First-principles data

compound  symmetry  theory  mean atomic volume [Å^3/atom]
HgMg3Se3Te  P3m1, No. 156  PBEsol+D3  27.6